Crystal	Space group	System	Functional	Remark	Result	measured
V6GeSi	Pm-3, no. 200	under uniaxial strain of -0.5% in the [001] direction	PBE	-	volume 13.2 Å³ per atom	-
MoSe2	-	2D sheet	SCAN	-	ionization potential 5.55 eV	-
Ge2Ga2Te5	P-3m1, no. 164	-	rev-vdW-DF2	-	density 6.280 g/cm³; mean distance to the nearest neighbour 2.843 Å; lattice constant a 4.131 Å; lattice constant c 16.51 Å; mean distance from the Ga site to its 6 nearest neighbours 2.919 Å	-
cubic SrHfO3	Pm-3m	at 12 GPa	PBE	-	shear modulus (Hill average) 114.0 GPa; Young's modulus (Hill average) 290.0 GPa; elastic constant C12 96.43 GPa; elastic constant C44 85.38 GPa; Poisson's ratio (Hill average) 0.272	SrHfO3 (orthorhombic perovskite, Pnma) at ambient pressure: shear modulus 87.9 GPa (ceramic, 298 K, 91% dense, ultrasonic pulse-echo); SrHfO3 (perovskite, Pnma) at ambient pressure: Young's modulus 194 GPa
Ca2TiRuO6	I4/m, no. 87	-	PBE	-	net magnetic moment 0.20 μB per atom	-
NiCoSi4	R-3m, no. 166	-	PBE	-	formation energy -0.44 eV per atom	-
HfTiO4	P21212, no. 18	-2% (001) biaxial strain	PBE	-	calculated smallest direct gap 2.684 eV	-
NbWMo2	Pm, no. 6	-1.5% (001) biaxial strain	PBEsol	-	density of states within about 0.2 eV of the Fermi level 0.439 states/eV per atom	-
NiBi	Fm-3m, no. 225	-	r2SCAN	-	density of states within about 0.2 eV of the Fermi level 0.628 states/eV per atom; mean Fermi velocity 8.937 10⁵ m/s	-
α-quartz SiO2	-	-2.4% (0001) biaxial strain	r2SCAN	doubtful	hole mass (harmonic mean over directions) 3.410 m_e	-
Zr4Al2CO	P312, no. 149	-	MACE-MPA-0 (machine-learned potential)	-	bulk modulus 122 GPa	-
CdZn5S3Se3	Cm	-1.5% biaxial strain in the (001) plane	PBEsol	-	lattice constant a 14.40 Å; lattice constant b 3.871 Å; lattice constant c 9.542 Å; density 5.002 g/cm³; mean distance to the nearest neighbour 2.357 Å; shortest distance from Zn to its first shell of neighbours 2.300 Å	-